Computed values

perovskite BaTiO3 with 2 Gd for Ba and 1 Ba vacancy in 8 formula units, lowest arrangement found, stress-free, space group P4mm; r2SCAN+rVV10 (remark: not checked against measurements; functionals give different forms of the perovskite cell); maximum displacement d_max of O from its ideal site 0.38 Å